[DFT-PBEsol] MgGeSSe (R3m): electron band mass = 0.27 m₀
[DFT (LDA)] Au6HgSn (R-3m): near-Fermi-level density of states (DOS, window half-width ≈ 0.2 eV) = 0.286 states/eV per atom
[DFT-PBE] cubic strontium titanate (Pm-3m), under biaxial strain of -0.5% in the (001) plane: theoretical density = 5.011 g cm⁻³, mean NN distance = 2.126 angstrom, shortest bond length from O to its first coordination sphere = 1.961 angstrom, longest O bond length in the first coordination shell = 1.977 angstrom, ε_zz (z normal to the (001) plane) = 0.319 %; vs measured: unstrained SrTiO3 (Pm-3m): density 5.13 g/cm³ (synthetic)
[PET-OMAD-S (machine-learned potential)] Li6PBi (P-6m2), under biaxial strain of +1.5% in the (0001) plane: total energy per atom referenced to zero strain = 2.260 meV atom⁻¹, average in-plane stress (tensile positive) = 1.333 GPa
[DFT-PBEsol] RuGe (Pm-3m), ε_[001] = -1.2%, uniaxial: total energy per atom referenced to zero strain = 2.373 meV atom⁻¹, longitudinal stress in uniaxial tension (+) or compression (−) = -4.654 GPa
[DFT-PBEsol] Ga2AlNAs2 (Imm2): theoretical band-gap energy = 0.00 eV
[PET-OMat-S+D3(BJ) (machine-learned potential)] Al4Se3S (P3m1) (remark: without LO-TO splitting): highest Γ-point phonon frequency = 463 cm^-1
[revPBE] yttrium niobate (P-4m2): E_f = -2.71 eV atom⁻¹